DFT results

Q: What does PBEsol ΔSCF on r²SCAN+rVV10 geometries give for a surface Al atom (bonded to 5 O, and to F of the adsorbate; 2.0 Å below the adsorbate-free surface's top heavy atom) beside intact adsorbed TaF5 on amorphous Al₂O₃ with 7.2 OH groups/nm² (coverage 0.90 × 10¹⁴ cm⁻²) (remark: its lab check passed, but had no case like this; one small patch, and a learned potential made the glass; the surface is metastable, as it has a lower form; a bond of the surface opens)?
A: The Al 2p3/2 binding energy shift relative to the substrate peak is 0.45 eV.